1. bare α-Al2O3(0001), C atom (bonded to H, 2 C and Mg; C-C 1.40 to 1.45 Å, C-Mg 2.50 Å) of intact adsorbed MgCp2, coverage 0.73 per nm²: r2SCAN+rVV10 (remark: partly dissociated, with a bond stretched by over 18%) C–H bond length 1.08 angstrom, Δz above the uppermost heavy atom of the adsorbate-free surface 2.9 angstrom
2. SiO2 (amorphous, dried, strained and exposed Si, free OH: 1.4/nm²), C atom (bonded to H and 2 N) of intact adsorbed imidazole, surface coverage 0.69 nm⁻²: r2SCAN+rVV10 (remark: one small patch, and a learned potential made the glass; the surface is metastable, as it has a lower form) C–H bond length 1.08 angstrom, shortest C–N bond length 1.33 angstrom, maximum bond distance r_max(C–N) 1.34 angstrom, Δz above the uppermost heavy atom of the adsorbate-free surface 0.8 angstrom
3. hydroxylated (-111) face of monoclinic-phase HfO2 bearing 2.3 terminal and 2.3 bridging OH groups per square nanometer, C atom (in C4H12NSi; bonded to 3 H and Si; one of 2 alike) of the adsorbed product of the step O-H* + SiMe2(NMe2)2 → O-SiMe2(NMe2)* + HNMe2, surface coverage 0.76 nm⁻²: r2SCAN+rVV10 (remark: the product may have lower forms) C–H bond length 1.09 angstrom, C–Si bond length 1.87 angstrom, Δz above the uppermost heavy atom of the adsorbate-free surface 2.8 angstrom
4. gaseous tris(acetylacetonato)indium (In(acac)3), C atom (bonded to 3 H and C; one of 6 alike), isolated molecule: r2SCAN+rVV10 C–H bond length 1.09 angstrom, carbon–carbon bond length 1.50 angstrom
5. clean a-InGaZnO4 slab, C atom (bonded to 3 H and N; one of 2 alike) of intact adsorbed HNMe2, surface coverage 0.86 nm⁻²: r2SCAN+rVV10 (remark: one small patch, and a learned potential made the glass) C–H bond length 1.09 angstrom, C–N bond length 1.48 angstrom, Δz above the uppermost heavy atom of the adsorbate-free surface 1.0 angstrom
6. H–Si(100)(2×1) with one Si–H bond per dimer atom, C atom (in CHF2; bonded to H and 2 F, and to Si of the surface) of reacted CF2 (turned into CHF2 (with H from the slab, on Si)), surface coverage 0.85 nm⁻²: r2SCAN+rVV10 (remark: other products may be lower) C–H bond length 1.10 angstrom, C–F bond length 1.38 angstrom, r(C_ads–Si_surf) 1.93 angstrom, Δz above the uppermost heavy atom of the adsorbate-free surface 1.7 angstrom
7. Ru(0001)-(2×2) with 0.25 ML of O in hcp sites, C atom (bonded to H, 2 C and Ru; one of 5 alike) of intact adsorbed (2,4-dimethylpentadienyl)(ethylcyclopentadienyl)ruthenium, surface coverage 0.99 nm⁻²: r2SCAN+rVV10 C–H bond length 1.09 angstrom, carbon–carbon bond length 1.42 angstrom, C–Ru bond length 2.21 angstrom, Δz above the uppermost heavy atom of the adsorbate-free surface 2.7 angstrom
8. amorphous Si3N4 with 4.3 NH2 and 4.3 NH per nm², C atom (bonded to H and 2 C; one of 3 alike) of intact adsorbed pyridine, coverage 0.86 per nm²: r2SCAN+rVV10 (remark: one small patch, and a learned potential made the glass; the surface is metastable, as it has a lower form) C–H bond length 1.08 angstrom, carbon–carbon bond length 1.39 angstrom, Δz above the uppermost heavy atom of the adsorbate-free surface 2.0 angstrom